With r2SCAN+rVV10, we obtain for trigonal HfS2 (P-3m1) (1T, (0001)[2-1-10] shear deformation, relaxed-stress conditions for all other components) (remark: the indices depend on the axes' setting, which may be turned 180° about c from the usual one) a Hf-S bond length (most elongated bond of this type) under a shear strain of 0% of 2.540 angstrom, a Hf-S bond length (most elongated bond of this type) under a shear strain of 1.4% of 2.540 angstrom, a Hf-S bond length (most elongated bond of this type) under a shear strain of 3.5% of 2.541 angstrom, a Hf-S bond length (most elongated bond of this type) under a shear strain of 5.2% of 2.541 angstrom, a Hf-S bond length (most elongated bond of this type) under a shear strain of 6.1% of 2.541 angstrom and a Hf-S bond length (most elongated bond of this type) under a shear strain of 7% of 2.541 angstrom.